Calculated properties

According to optB88-vdW//rev-vdW-DF2, CF3CO(a) → CF3(a) + CO(a) on the rhodium (111) surface (remark: not checked against measurements) has a ΔEr (each adsorbed species calculated separately) of -0.89 eV.

According to HSE06-D3(BJ)//r2SCAN+rVV10, the reaction H* + H* → H2(g) (recombinative desorption) at the two atoms of one dimer (Ge-H and Ge-H) on otherwise adsorbate-free Si(001)-(2×1) capped by one monolayer of Ge (2.36 nm² cell) (remark: not checked against measurements; other bonds change too; the surface rearranged as it relaxed) has a reaction energy to the separated products of 1.26 eV, a ΔEr to the adsorbed product state, prior to desorption of 1.14 eV and an energy needed to release the adsorbed product into the gas phase of 0.11 eV.

At the optB88-vdW//rev-vdW-DF2 level, the reaction RuCl4* + B* → RuCl3* + BCl* on Ru(0001) (remark: this method puts whole depositions too far uphill) shows a ΔEr (each adsorbed species calculated separately) of 0.24 eV.

At the RPBE//r2SCAN+rVV10 level, the etch step (*O)SnF3 + HF(g) + H2O(g) → *OH + H2O(g) + SnF4(g) (HF breaking the last Sn-O back bond, with H2O as the proton's relay; once the site has reacted with 2 HF; Sn in place of the reacting Si atom; the site also has a dative bond to *OH) on α-cristobalite SiO2(101) surface with 4.9 single silanols/nm² (1.63 nm² cell) (remark: not checked against measurements; other bonds change too) shows an E_rxn (non-interacting products minus non-interacting reactants) of -0.06 eV and a relative energy of the adsorbed product state (separated reactants = 0) of -0.36 eV.

At the RPBE//rev-vdW-DF2 level, the reaction Ir(cyclo[CCHCHCHCH])* → Ir* + cyclo[CCHCHCHCH]* on Si-terminated IrSi(011) (axes b < a < c) (remark: this method puts whole depositions too far uphill) shows a ΔEr (each adsorbed species calculated separately) of 1.18 eV.

At the r2SCAN+rVV10//rev-vdW-DF2 level, the reaction Al(hfac)Cl2* → AlCl2* + hfac* on Al-terminated θ-CuAl2(001) (hfac: hexafluoroacetylacetonate) (remark: this method puts whole depositions too far uphill; the surface itself rearranges) shows a ΔEr (each adsorbed species calculated separately) of 0.07 eV.

According to r2SCAN+rVV10//rev-vdW-DF2, *CH3CO → *CH3C + *O over Mo(110) (remark: not checked against measurements) has a ΔEr (each adsorbed species calculated separately) of -1.80 eV.

According to rev-vdW-DF2//r2SCAN+rVV10, the reaction aniline → NHPh* + H* (by N-H scission) on bare Ir(111) (1.02 nm² cell) (remark: not checked against measurements) has a final-state energy with products adsorbed, relative to reactants at infinite separation of -1.80 eV.